First-principles data

Formula & Symmetry & Case & measured & Theory & Result \\
\hline
chalcopyrite AgFeSe$_{2}$ & - & - & - & r²SCAN linear response & linear-response magnon bandwidth W 148 meV; Weiss temperature from linear-response exchange parameters -1162 K; spin-wave velocity v$_{sw}$ from linear-response theory 61.9 km s⁻¹ \\
monoclinic Mn5 Na6 S8 & No. 5 & - & - & r2SCAN & E$_{form}$ -1.20 eV/atom \\
rhombohedral Mn1 Ni2 Sb2 V1 & No. 160 & - & - & r2SCAN & largest site-resolved magnetic moment 3.95 μ_B; saturation magnetization 0.69 T; magnitude of the spin polarisation of the Fermi-level density of states 96 %; ferromagnetic stabilization energy relative to the lowest competing magnetic order 57 meV per magnetic atom \\
Cs2Co2PtSe4 & Fmmm & - & - & r²SCAN+rVV10 & magnetic moment 0.00 μB/atom \\
elpasolite cesium sodium yttrium fluoride & No. 225 & - & - & r²SCAN+rVV10 & magnetic moment 0.00 μB/atom \\
monoclinic Br2 Cl1 Cs1 Ge1 & No. 8 & gap: HSE06, wavelength: 589, thickness: 500 & - & r2SCAN & theoretical E$_{P}$ at the smallest direct gap 3.65 eV \\
Ra2Sr(O2)3 & Immm & - & - & HSE06 & magnetic moment 0.00 μB/atom \\
orthorhombic Cu1 Se1 Tl1 & No. 62 & - & Cu1 Se1 Tl1 (P4/nmm): formation enthalpy = -81.37 kJ/mol (298 K, EMF) & r2SCAN & E$_{form}$ -0.32 eV/atom \\
orthorhombic Cl1 La1 Lu2 O4 & No. 63 & - & - & PBE & volume 16.2 Å^3/atom \\
hexagonal P1 Rh1 Sc1 & No. 189 & - & - & PBE & volume 15.2 Å^3/atom \\
MgPtO3 & R-3 & - & - & vdW-DF-cx & magnetic moment 0.00 μB/atom \\
Hg2GeS4 & I-4 & - & - & r²SCAN+rVV10 & mass per unit volume 6.13 g/cc; energy relative to the most stable decomposition products 5 meV per atom; cohesive energy (E$_{coh}$) 2.85 eV/atom \\